DFT results

Task: estimate the HSE06 on r2SCAN geometries result for an In atom (neighbours O at 2.13, 2.15, 2.17, 2.18, 2.22 and 2.45 Å; nearest metal In at 3.22 Å; 4.48 Å from the defect) at an O vacancy (charge +1; the missing O was bonded to 2 In and 1 Zn; nearest metals In at 2.0 Å, In at 2.0 Å, Zn at 2.2 Å, Zn at 3.1 Å and Ga at 3.1 Å) in low-density amorphous InGaZnO<sub>4</sub> (5.24 g/cm³) (remark: a learned potential made the glass; this form is never the stable one in HSE06).
Answer: N<sub>s</sub>↑ − N<sub>s</sub>↓ in the atom's PAW sphere 0.003 electrons, p contribution to the atom's net spin in its projector augmented-wave (PAW) sphere 0.001 electrons and d spin density integrated over the atom's PAW sphere 0.000 electrons